Calculated properties

According to r2SCAN + transition-state theory with r2SCAN vibrations, the Si vacancy on Si/W-terminated C11b WSi2(103) (ideal cut) (remark: this method missed its lab check on pure metals' adatoms; this ideal face wouldn't be stable in equilibrium) has a log10 of the defect diffusion coefficient in cm²/s at 300 °C perpendicular to [010] of -14.3.

According to r2SCAN + transition-state theory with r2SCAN vibrations, Ir vacancy in Al3Ir (P63/mmc) (remark: this method missed its lab check on diffusion in compounds; its lowest form is Al vacancy plus Al on Ir's site; a lower path may exist; may depend on the cell's size; may not be converged with the cell's size; uses lower magnetic states in which it wasn't relaxed; the crystal distorts easily, so it may depend on the cell) has a log10 D_defect (cm²/s) at 300 °C, in-plane (⊥ c) of -30.7.

At the RPBE + transition-state theory with r2SCAN vibrations level, the Lu(i) defect in LuSi (lutetium monosilicide) (Cmcm) (remark: the same calculation in r2SCAN missed its lab check on diffusion in compounds; its lowest form is Lu on Si's site plus Si interstitial) shows a log10(D_defect,b / cm² s⁻¹) at 300 °C of -17.6.

According to RPBE + transition-state theory with r2SCAN vibrations, the Si adatom on the MoSi2(101) surface terminated by Si atoms (bulk space group C11b) (unreconstructed, termination with the lowest surface energy) (remark: the same calculation in r2SCAN missed its lab check on pure metals' adatoms; this ideal face wouldn't be stable in equilibrium) has a log10 of the defect diffusion coefficient in cm²/s at 300 °C perpendicular to [010] of -6.5.